Relaxed structures from a DFT study of one Cs atom on free-standing monolayer 1H-MoTe2 with one Mo vacancy

They can include metastable forms and reference structures, such as a clean host or a free molecule. Learned potentials proposed many of the starting structures, and made any amorphous part.

A slab (CsMo20Te42, net moment 3 μB), relaxed in r2SCAN+rVV10:
63
Lattice="15.928 3.0653 0 -10.6187 12.2614 0 0 0 18" pbc="T T F"
Te 3.521 2.011 5.744
Te 7.059 2.01 5.734
Te -1.767 5.115 5.695
Te 1.766 5.122 5.696
Te 5.3 5.088 5.741
Te 8.845 5.07 5.74
Te 12.399 5.068 5.744
Te -3.541 8.148 5.735
Te -0.004 8.145 5.736
Te 7.087 8.148 5.739
Te 10.631 8.132 5.735
Te 3.542 8.164 5.734
Te -5.284 11.19 5.695
Te -1.77 11.21 5.735
Te 1.735 11.197 5.694
Te 5.312 11.226 5.746
Te 8.885 11.19 5.696
Te -0.037 14.254 5.698
Te -0.002 2.013 5.831
Te -8.853 11.21 5.832
Te 3.541 14.276 5.833
Mo 5.298 3.04 7.533
Mo 8.835 3.013 7.531
Mo 12.271 3.012 7.53
Mo -1.811 3.145 7.529
Mo 1.804 3.152 7.529
Mo -3.527 6.106 7.529
Mo -0.002 6.091 7.529
Mo 3.52 6.124 7.531
Mo 7.078 6.102 7.532
Mo 10.618 6.091 7.533
Mo -5.32 9.172 7.53
Mo -1.772 9.168 7.528
Mo 1.759 9.178 7.529
Mo 5.315 9.171 7.533
Mo 8.873 9.17 7.531
Mo 3.46 12.142 7.529
Mo 7.161 12.143 7.529
Mo -6.967 12.213 7.529
Mo -3.546 12.22 7.529
Mo 0.008 12.237 7.53
Te -0.001 2.026 9.213
Te -8.839 11.203 9.216
Te 3.527 14.268 9.215
Te 3.521 2.011 9.315
Te 7.061 2.008 9.326
Te 5.299 5.089 9.321
Te 8.844 5.069 9.322
Te 12.399 5.069 9.316
Te -3.54 8.148 9.321
Te -0.005 8.145 9.32
Te 7.089 8.148 9.322
Te 10.631 8.135 9.325
Te 3.539 8.163 9.326
Te -1.77 11.209 9.321
Te 5.311 11.226 9.313
Te -1.769 5.118 9.361
Te 1.767 5.125 9.36
Te -5.28 11.19 9.36
Te 1.733 11.193 9.362
Te 8.887 11.188 9.361
Te -0.04 14.253 9.359
Cs 5.309 15.301 12.306

A slab (CsMo20Te42, net moment 1 μB), relaxed in r2SCAN+rVV10:
63
Lattice="15.928 3.0653 0 -10.6187 12.2614 0 0 0 18" pbc="T T F"
Te 3.552 2.047 5.739
Te 1.759 5.14 5.711
Te -1.754 5.15 5.671
Te -7.031 8.155 5.712
Te -5.252 11.207 5.708
Te 1.728 11.231 5.713
Te -0.087 14.258 5.685
Te 7.057 2.029 5.755
Te 5.287 5.122 5.768
Te 8.831 5.094 5.756
Te 12.386 5.091 5.795
Te -3.529 8.161 5.764
Te 0.01 8.162 5.776
Te 3.544 8.198 5.752
Te 7.089 8.183 5.763
Te 10.638 8.162 5.762
Te -1.764 11.222 5.752
Te 5.321 11.277 5.773
Te -8.8 11.257 5.869
Te 3.492 14.338 5.893
Te -0.014 1.879 6.076
Mo 8.83 3.032 7.549
Mo 5.299 3.062 7.549
Mo -3.527 12.231 7.55
Mo 3.444 12.181 7.548
Mo 7.186 12.199 7.545
Mo -6.907 12.267 7.543
Mo 12.166 2.99 7.551
Mo 1.878 3.193 7.554
Mo -1.84 3.268 7.558
Mo -3.492 6.111 7.554
Mo -0.013 6.084 7.556
Mo 7.075 6.132 7.551
Mo 10.589 6.123 7.552
Mo 3.495 6.163 7.554
Mo -5.313 9.191 7.551
Mo -1.766 9.192 7.553
Mo 1.777 9.217 7.555
Mo 5.313 9.204 7.55
Mo 8.88 9.213 7.552
Mo -0.008 12.267 7.554
Te -0.012 1.913 9.064
Te -8.81 11.277 9.19
Te 3.483 14.353 9.187
Te 7.056 2.03 9.341
Te 5.29 5.119 9.332
Te 8.829 5.092 9.343
Te 12.379 5.092 9.311
Te -3.531 8.163 9.34
Te 0.01 8.164 9.332
Te 7.09 8.18 9.336
Te 10.636 8.163 9.341
Te 5.323 11.27 9.308
Te 3.558 2.044 9.355
Te 1.761 5.138 9.398
Te -1.757 5.154 9.441
Te -7.034 8.158 9.384
Te 3.546 8.195 9.351
Te -5.256 11.211 9.385
Te -1.767 11.223 9.351
Te 1.73 11.234 9.39
Te -0.093 14.261 9.414
Cs 5.281 13.579 12.329

A slab (CsMo20Te42, net moment 1 μB), relaxed in r2SCAN+rVV10:
63
Lattice="15.928 3.0653 0 -10.6187 12.2614 0 0 0 18" pbc="T T F"
Te 6.966 2.049 6.999
Te 5.292 5.096 7.023
Te 8.867 5.103 7.024
Te -1.748 5.163 6.981
Te 1.792 5.22 6.989
Te -6.998 8.099 6.989
Te 10.669 8.076 6.998
Te -3.538 8.162 6.98
Te 0.008 8.184 6.979
Te 7.074 8.196 7.024
Te 3.598 8.269 6.999
Te -5.276 11.193 6.98
Te -1.784 11.244 6.979
Te 1.71 11.234 6.981
Te -0.109 14.272 6.989
Te 3.393 1.98 7.189
Te 12.515 5.016 7.19
Te 5.324 11.398 7.189
Te 0.006 2.121 7.377
Te -8.788 11.195 7.377
Te 3.467 14.275 7.377
Mo 8.745 3.029 8.785
Mo 5.233 3.055 8.846
Mo -3.525 6.14 8.777
Mo 7.077 6.131 8.8
Mo 10.664 6.074 8.846
Mo 0.004 6.192 8.828
Mo 3.558 6.239 8.785
Mo 8.932 9.126 8.785
Mo -5.262 9.162 8.828
Mo -1.77 9.197 8.763
Mo 1.752 9.206 8.777
Mo 5.334 9.267 8.846
Mo -3.542 12.242 8.777
Mo -0.057 12.237 8.828
Mo 12.089 2.917 8.945
Mo 1.787 3.397 8.945
Mo 7.355 12.079 8.944
Mo -1.794 3.36 8.951
Mo -6.814 12.135 8.95
Mo 3.295 12.096 8.95
Cs -0.002 0.001 10.141
Te 6.986 2.026 10.602
Te 5.296 5.136 10.59
Te 8.83 5.086 10.59
Te 10.679 8.105 10.604
Te -3.485 8.163 10.59
Te -0.019 8.229 10.591
Te 7.106 8.172 10.589
Te 3.568 8.264 10.603
Te -1.81 11.198 10.59
Te 3.438 2.01 10.664
Te 12.467 5.04 10.664
Te -1.817 5.365 10.737
Te 1.855 5.413 10.725
Te -6.862 7.947 10.725
Te 1.569 11.074 10.737
Te -5.067 11.152 10.738
Te 5.328 11.344 10.665
Te -0.308 14.23 10.726
Te 0.014 2.98 11.021
Te -8.048 10.758 11.02
Te 2.719 13.851 11.021

A slab (CsMo20Te42, net moment 1 μB), relaxed in r2SCAN+rVV10:
63
Lattice="15.928 3.0653 0 -10.6187 12.2614 0 0 0 18" pbc="T T F"
Te -1.825 5.12 5.895
Te 3.509 2.005 5.957
Te 7.033 2.01 6.021
Te 1.749 5.104 6.008
Te 5.301 5.063 6.004
Te 8.839 5.062 6.011
Te 12.388 5.055 6.007
Te -3.579 8.137 6.019
Te 3.52 8.145 5.992
Te 7.066 8.114 6.037
Te 10.602 8.116 6.017
Te -0.044 8.158 5.983
Te -8.874 11.133 5.985
Te -5.337 11.185 5.969
Te -1.81 11.203 5.995
Te 1.713 11.166 5.99
Te 5.284 11.164 5.974
Te 8.835 11.165 5.981
Te -0.051 14.239 5.969
Te 3.509 14.192 6.002
Te -0.049 1.743 6.342
Mo 1.735 3.036 7.712
Mo -1.753 3.189 7.702
Mo 5.237 3.031 7.804
Mo 8.832 3.017 7.804
Mo 12.324 2.96 7.771
Mo -3.538 6.071 7.801
Mo -0.105 6.114 7.772
Mo 3.563 6.132 7.801
Mo 7.065 6.056 7.818
Mo 10.606 6.08 7.808
Mo 1.734 9.126 7.801
Mo -5.37 9.162 7.796
Mo -1.797 9.171 7.796
Mo 5.273 9.156 7.807
Mo 8.85 9.154 7.816
Mo 3.505 12.134 7.78
Mo 7.057 12.144 7.775
Mo -7.083 12.231 7.752
Mo -3.581 12.205 7.794
Mo -0.04 12.222 7.797
Te 1.712 5.059 9.444
Te -8.99 11.262 9.435
Te 12.492 5.06 9.521
Te 3.581 14.286 9.475
Te 3.415 1.986 9.573
Te 7.028 2.001 9.583
Te -1.771 5.075 9.632
Te 5.284 5.06 9.615
Te 8.851 5.051 9.612
Te -3.58 8.139 9.578
Te -0.048 8.133 9.597
Te 3.516 8.141 9.618
Te 7.061 8.122 9.596
Te 10.618 8.118 9.602
Te -5.369 11.205 9.589
Te -1.813 11.204 9.598
Te 1.726 11.182 9.598
Te 5.283 11.195 9.6
Te 8.817 11.203 9.614
Te -0.029 14.251 9.608
Cs -0.039 1.844 11.529
Te 1.721 5.171 12.105

A slab (CsMo20Te42, net moment 1 μB), relaxed in r2SCAN+rVV10:
63
Lattice="15.928 3.0653 0 -10.6187 12.2614 0 0 0 18" pbc="T T F"
Te 8.743 4.926 5.843
Te 1.792 5.183 5.836
Te -3.557 8.244 5.838
Te 6.997 1.945 5.916
Te 3.43 2.009 5.908
Te 12.316 4.822 5.897
Te 5.295 5.033 5.926
Te -1.662 5.223 5.884
Te 7.16 8.068 5.935
Te 0.002 8.241 5.893
Te 3.567 8.156 5.935
Te 5.343 11.113 5.883
Te 8.871 11.115 5.926
Te -5.42 11.181 5.906
Te -1.816 11.214 5.923
Te 1.78 11.211 5.903
Te -0.072 14.167 5.877
Te 10.822 7.963 6.017
Te -9.082 11.214 6.093
Te 3.693 14.227 6.06
Te -0.438 2.266 7.57
Mo 12.309 2.787 7.715
Mo 8.785 2.939 7.719
Mo 5.258 2.986 7.717
Mo 1.858 3.281 7.703
Mo -3.012 3.718 7.693
Mo 10.453 5.746 7.715
Mo 7.096 6.011 7.718
Mo 3.552 6.105 7.713
Mo 0.128 6.243 7.703
Mo -3.398 6.358 7.71
Mo -5.325 9.145 7.714
Mo 5.374 9.12 7.72
Mo 8.958 9.062 7.717
Mo -1.813 9.187 7.714
Mo 1.762 9.197 7.717
Mo 3.6 12.065 7.728
Mo 7.056 12.072 7.719
Mo -7.147 12.221 7.71
Mo -3.626 12.183 7.715
Mo -0.019 12.201 7.719
Te 10.824 7.964 9.402
Te -9.041 11.21 9.38
Te 3.691 14.219 9.367
Te 6.997 1.943 9.519
Te 3.43 1.998 9.51
Te 12.34 4.835 9.511
Te 5.298 5.035 9.507
Te -1.663 5.206 9.516
Te 1.786 5.173 9.505
Te 7.164 8.068 9.502
Te -0.004 8.231 9.53
Te 3.569 8.155 9.498
Te 8.876 11.115 9.508
Te -5.42 11.181 9.519
Te -1.819 11.212 9.508
Te 1.773 11.2 9.538
Te 8.747 4.927 9.592
Te -3.557 8.242 9.588
Te 5.349 11.107 9.561
Te -0.069 14.169 9.56
Cs -0.051 1.964 11.437
Te 1.855 5.234 12.164

A slab (CsMo20Te42, net moment 1 μB), relaxed in r2SCAN+rVV10:
63
Lattice="15.928 3.0653 0 -10.6187 12.2614 0 0 0 18" pbc="T T F"
Cs 0.066 1.926 5.939
Te 8.734 4.948 7.687
Te 12.319 4.865 7.719
Te -3.527 8.284 7.716
Te 5.376 11.125 7.745
Te -0.065 14.18 7.722
Te 6.992 1.966 7.809
Te 5.287 5.057 7.839
Te -1.588 5.264 7.812
Te 3.565 8.133 7.849
Te 7.181 8.09 7.788
Te 0.035 8.216 7.826
Te 8.918 11.149 7.778
Te -5.41 11.227 7.823
Te -1.796 11.226 7.813
Te 1.782 11.195 7.756
Te 1.779 5.078 7.903
Te 10.831 8.012 7.86
Te 3.682 14.201 7.887
Te 3.373 2.064 7.998
Te -9.009 11.256 7.99
Te -0.559 2.253 9.507
Mo 12.335 2.816 9.535
Mo 10.456 5.783 9.538
Mo 8.816 2.965 9.571
Mo -3.018 3.765 9.551
Mo 7.117 6.045 9.588
Mo -3.388 6.39 9.575
Mo 5.409 9.136 9.578
Mo 8.978 9.097 9.566
Mo -5.295 9.17 9.599
Mo -1.783 9.203 9.61
Mo 1.776 9.231 9.619
Mo 3.592 12.073 9.564
Mo 7.115 12.096 9.574
Mo -3.592 12.208 9.614
Mo 0.019 12.227 9.581
Mo 5.316 3.033 9.66
Mo 3.568 6.108 9.666
Mo 0.185 6.262 9.701
Mo -7.097 12.234 9.689
Mo 1.889 3.314 9.953
Te 3.7 14.23 11.213
Te 12.344 4.866 11.341
Te 10.837 7.982 11.252
Te -9.049 11.222 11.264
Te 7.086 1.968 11.417
Te 8.79 4.96 11.44
Te 5.359 5.088 11.434
Te -1.657 5.198 11.42
Te 7.198 8.104 11.364
Te 3.612 8.212 11.386
Te 5.373 11.147 11.397
Te 8.904 11.133 11.382
Te -5.346 11.173 11.445
Te -1.77 11.24 11.39
Te 1.802 11.248 11.421
Te -0.02 14.212 11.404
Te 3.628 2.006 11.545
Te -3.529 8.246 11.473
Te 0.02 8.292 11.46
Te 1.876 5.337 11.642
Te 0.259 2.259 12.061
